First-principles data

[GGA-PBEsol] ZrPdHg₂ in P4/mmm: DOS within ~0.2 eV of E_F = 0.922 states/eV per atom
[LDA+SOC] Ti3Mo5 in P4/mmm: DOS within ~0.2 eV of E_F = 0.968 states/eV per atom
[WC] CdBiSeS in R3m: DOS within ~0.2 eV of E_F = 0.545 states/eV per atom
[DFT-LDA] LaCoZn₆ in P4/mmm (remark: not the ground state): DOS within ~0.2 eV of E_F = 0.911 states/eV per atom, spin polarisation near the Fermi level = -12.24 %, largest single-site spin moment (m_max) = 0.423 μ_B
[GGA-PBEsol] inverse Heusler Mn₂CoGe, -1.5% biaxial strain in the (001) plane: DOS within ~0.2 eV of E_F = 0.805 states/eV per atom, average band velocity magnitude at E_F = 1.247 10⁵ m/s, spin polarisation near the Fermi level = 95.35 %, largest single-site spin moment (m_max) = 2.607 μ_B, E_MCA (positive: easy axis, negative: easy plane) = 0.025 meV atom⁻¹, MCA energy density (+ easy axis, − easy plane) = 0.356 MJ/m³
[DFT-LDA] PtAgF₆ in R-3, +2% uniaxial strain along [1-100]: DOS within ~0.2 eV of E_F = 0.954 states/eV per atom
[BEEF-vdW] LaYSbBi in R3m, +1% uniaxial strain along [11-20]: DOS within ~0.2 eV of E_F = 0.147 states/eV per atom
[DFT-LDA] LaNd2SnO in P4/mmm: DOS within ~0.2 eV of E_F = 4.460 states/eV per atom, spin polarisation near the Fermi level = 89.48 %, largest single-site spin moment (m_max) = 3.398 μ_B
[GGA-PBEsol] Ta₄Zr in I4/m: DOS within ~0.2 eV of E_F = 1.438 states/eV per atom
[rSCAN] Ta₂GaC MAX phase, at 16 GPa: DOS within ~0.2 eV of E_F = 0.318 states/eV per atom
[GGA-PBEsol] HfGe2 in Cmcm, -1% uniaxial strain along [001]: DOS within ~0.2 eV of E_F = 0.275 states/eV per atom, ΔE vs. the undeformed cell = 0.876 meV atom⁻¹, uniaxial stress σ (positive in tension) = -1.718 GPa
[HSE06 hybrid DFT] YPd₅Al₄ in P4/mmm (remark: doubtful): DOS within ~0.2 eV of E_F = 0.311 states/eV per atom
[GGA-PBEsol] Hf₂Ti₂NbN₅ in R-3m, +1.2% biaxial strain in the (0001) plane: DOS within ~0.2 eV of E_F = 0.362 states/eV per atom, ΔE vs. the undeformed cell = 4.593 meV atom⁻¹, mean in-plane normal stress in the tension-positive convention = 5.778 GPa
[HSE06 hybrid DFT] SrNiPdSi in R3m: DOS within ~0.2 eV of E_F = 0.446 states/eV per atom, average band velocity magnitude at E_F = 7.185 10⁵ m/s
[AM05] Sc₂InN in R-3m, +2% uniaxial strain along [0001], other dimensions held: DOS within ~0.2 eV of E_F = 0.535 states/eV per atom, average band velocity magnitude at E_F = 4.401 10⁵ m/s
[r2SCAN meta-GGA] Gd2AgZn in P4/mmm, +2% biaxial strain in the (001) plane, other dimensions held: DOS within ~0.2 eV of E_F = 0.762 states/eV per atom, average band velocity magnitude at E_F = 3.395 10⁵ m/s, spin polarisation near the Fermi level = 19.80 %, largest single-site spin moment (m_max) = 6.948 μ_B, ΔE vs. the undeformed cell = 7.360 meV atom⁻¹, mean in-plane normal stress in the tension-positive convention = 2.596 GPa
[LAK] RhCu₂Al₄ in Cmmm: DOS within ~0.2 eV of E_F = 0.228 states/eV per atom
[rVV10] Pt₅PbP in P4/mmm: DOS within ~0.2 eV of E_F = 0.351 states/eV per atom
[GGA-PBEsol] GaBi in I4/m, on the lattice of InBi: DOS within ~0.2 eV of E_F = 0.447 states/eV per atom
[r2SCAN meta-GGA] Nb₆NiAg in Pm-3: DOS within ~0.2 eV of E_F = 1.222 states/eV per atom, G_Hill = 74.00 GPa, VRH Young's modulus = 195.4 GPa, elastic modulus C11 = 331.4 GPa, elastic modulus C12 = 106.0 GPa, elastic modulus C44 = 55.48 GPa
[HSE06 hybrid DFT] RhPtAgAl in F-43m, at 10 GPa: DOS within ~0.2 eV of E_F = 0.371 states/eV per atom, average band velocity magnitude at E_F = 6.774 10⁵ m/s
[DFT-LDA] Zr6CuSn in Pm-3: DOS within ~0.2 eV of E_F = 0.739 states/eV per atom
[WC] Rb₂CsRuF₆ in Fm-3m (remark: doubtful: the average over energy may be far from the value at the Fermi level itself, and can even change the other way): DOS within ~0.2 eV of E_F = 0.817 states/eV per atom
[r2SCAN meta-GGA] LaRu₂CP in Cmcm: DOS within ~0.2 eV of E_F = 0.332 states/eV per atom